Simulation summary

compound  symmetry  theory  formation energy from the elements [eV/atom]
CuNiTh2  Fm-3m  r²SCAN  -0.10